Calculated properties

## InTl4Br5 in I4/m, tetragonal, (100) surface, 15.5 Å film
PBEsol results
IP: 5.0 eV

## Sn3Ge2 in F222, Sb substituting for Sn (site 2 of 3), 1 in 18
r2SCAN results
energy of substitution: 0.5 eV